Crystal; Case; Method; Remark; Result
amorphous HfO2 with 6.7 OH per nm²; "reaction [C2H5O]* + HfI4 → I* + [C2H5O]HfI3 at a full inhibitor layer of ethanol (bound by EtOH + OH* → C2H5O* + H2O; 5.9 per nm²), less one molecule per cell,, 1.19 nm² cell, gas at 10 Pa"; transition-state theory on HSE06-D3(BJ)//r2SCAN+rVV10; "not checked against measurements; a lower path may exist; from a constrained structure, not a true saddle; in the adsorbed product the ligand only bridges to the surface; one patch of a glass that a learned potential made; the top may be a constrained point on the way into the layer; with estimated vibrations"; log10 of the reverse rate constant in s⁻¹ (250 °C) -1.4
hydroxylated (0001) surface of wurtzite ZnO with 5.6 bridging OH groups per nm²; reaction O-H* + RuO4 → O-RuO3(OH)*, cell footprint 1.08 nm², gas pressure set to 10 Pa; transition-state theory on HSE06-D3(BJ)//r2SCAN+rVV10; "r2SCAN+rVV10 missed its lab check on sticking probabilities; a higher saddle may lie on the way; its electronic state is in doubt; other bonds change too; the path was followed in a higher electronic state; the polar slab has an unscreened field"; log10 of the reverse rate constant in s⁻¹ (250 °C) 9.0
bare W(110) surface; "reaction MoOF4 → MoOF3* + F* at a full inhibitor layer of acetic acid (bound by AcOH → C2H3O2* + ½ H2; 7.4 per nm²), cell footprint 1.48 nm², gas pressure set to 10 Pa"; transition-state theory on optB88-vdW//r2SCAN+rVV10; "not checked against measurements; an unconfirmed saddle; each molecule is taken to wait as the bound ion; its electronic state is in doubt; the inhibitors move aside, over an unknown barrier; the top may be a constrained point on the way into the layer; with estimated vibrations"; log10 of the reverse rate constant in s⁻¹ (400 °C) 0.9
clean TiSi2(001) with the C54 structure; "reaction Hf(NMe2)4 → C8H23HfN4* + H* (by C-H scission; Hf(NMe2)4 = tetrakis(dimethylamido)hafnium) at a full inhibitor layer of butanethiol (bound by BuSH → C4H9S* + H*; 5.1 per nm²), cell footprint 1.57 nm², gas pressure set to 10 Pa"; transition-state theory on optB88-vdW//r2SCAN+rVV10; "not checked against measurements; a higher saddle may lie on the way; a product has no bond to the surface, and might desorb; an unconfirmed saddle; the slab has a lower form; with estimated vibrations"; log10 of the reverse rate constant in s⁻¹ (250 °C) -1.4
bare TiN(100); "reaction RuO4 → RuO3* + O* at a full inhibitor layer of ethanol (bound by EtOH → C2H5O* + ½ H2; 6.7 per nm²), 1.78 nm² cell, gas at 10 Pa"; transition-state theory on rev-vdW-DF2//r2SCAN+rVV10; "not checked against measurements; a higher saddle may lie on the way; a surface atom is drawn up, over an unknown barrier; from a constrained structure, not a true saddle; with estimated vibrations"; "log10 of the reverse rate constant in s⁻¹ (250 °C) 5.4; log10 of the reaction probability per collision (250 °C) 0.0"
a-Al2O3 with a surface OH coverage of 7.2 per nm²; reaction B2H6 → B2H6* (in which its B-H bond parts), cell footprint 1.11 nm², gas pressure set to 10 Pa; transition-state theory on ωB97M-V//r2SCAN+rVV10; "r2SCAN+rVV10 missed its lab check on sticking probabilities; one patch of a glass that a learned potential made; other bonds change too; the slab has a lower form; with estimated vibrations"; log10 of the reverse rate constant in s⁻¹ (250 °C) 4.2
a-TiO2 with a surface OH coverage of 4.1 per nm²; "reaction O-H* + Hf(NMe2)4 → O-Hf(NMe2)3* + HNMe2 (Hf(NMe2)4 = tetrakis(dimethylamido)hafnium) at a full inhibitor layer of aniline (bound by aniline + OH* → C6H6N* + H2O; 2.7 per nm²), cell footprint 1.46 nm², gas pressure set to 10 Pa"; transition-state theory on optB88-vdW//r2SCAN+rVV10; "not checked against measurements; a surface atom is drawn up, over an unknown barrier; one patch of a glass that a learned potential made; with estimated vibrations"; "log10 of the reverse rate constant in s⁻¹ (250 °C) 4.9; Arrhenius activation energy of desorption of the gaseous product (250 °C) 1.42 eV; log10 of the rate constant of desorption of the gaseous product in s⁻¹ (250 °C) 4.3"
bare Ru(0001) surface; "reaction RuO4 → RuO3* + O* at a full inhibitor layer of 2,2,6,6-tetramethyl-3,5-heptanedione (enol) (bound by Hthd → C11H19O2* + ½ H2; 1.9 per nm²), cell footprint 1.57 nm², gas pressure set to 10 Pa"; transition-state theory on r2SCAN+rVV10; "not checked against measurements; from a constrained structure, not a true saddle; other bonds change too; the inhibitors move aside, over an unknown barrier; the top may be a constrained point on the way into the layer; with estimated vibrations"; log10 of the reverse rate constant in s⁻¹ (250 °C) -34.9
AlN(0001), with NH2 on three in four of the top Al atoms and NH3 on the rest; "reaction N-H* + Hf(MeCp)2Me2 → N-Hf(MeCp)2Me* + CH4 (with that N pulled off the surface in the product's settled form, so that the unit has no bond to the surface; Hf(MeCp)2Me2 = dimethylbis(methylcyclopentadienyl)hafnium), 1.00 nm² cell, gas at 10 Pa"; transition-state theory on ωB97M-V//r2SCAN+rVV10; "r2SCAN+rVV10 missed its lab check on sticking probabilities; a product has no bond to the surface, and might desorb; the polar slab has an unscreened field; the saddle covers only part of the step"; log10 of the reverse rate constant in s⁻¹ (250 °C) -6.3
amorphous SiO2 with 4.1 OH per nm², carrying the product of O-H* + Mo(NMe2)4 → O-Mo(NMe2)3* + HNMe2; reaction Mo(NMe2)3* + H2 → MoH(NMe2)2* + HNMe2, 1.45 nm² cell, gas at 10 Pa; transition-state theory on rev-vdW-DF2//r2SCAN+rVV10; "not checked against measurements; a structure isn't fully relaxed; one patch of a glass that a learned potential made; the slab has a lower form"; "log10 of the reverse rate constant in s⁻¹ (250 °C) 8.6; Arrhenius activation energy of desorption of the gaseous product (250 °C) 0.51 eV; log10 of the rate constant of desorption of the gaseous product in s⁻¹ (250 °C) 13.0; log10 of the reaction probability per collision (250 °C) -11.9"
amorphous WO3 with 4.1 OH per nm² (a model of tungsten's native oxide); reaction O-H* + Ru(cymene)(chd) → O-Ru(chd)(cymene·H)* (Ru(cymene)(chd) = (1,3-cyclohexadiene)(p-cymene)ruthenium), 1.46 nm² cell, gas at 10 Pa; transition-state theory on r2SCAN+rVV10; "this method missed its lab check on sticking probabilities; a lower path may exist; one patch of a glass that a learned potential made"; log10 of the reverse rate constant in s⁻¹ (250 °C) -3.5
hydroxylated monoclinic ZrO2(-111) with 4.5 bridging OH nm⁻²; reaction O-H* + Si(nPr)(OMe)3 → O-Si(nPr)(OMe)2* + MeOH (Si(nPr)(OMe)3 = trimethoxy(propyl)silane), cell footprint 1.33 nm², gas pressure set to 10 Pa; transition-state theory on ωB97M-V//r2SCAN+rVV10; r2SCAN+rVV10 missed its lab check on sticking probabilities; "log10 of the reverse rate constant in s⁻¹ (250 °C) 8.4; log10 of the reaction probability per collision (250 °C) 0.0"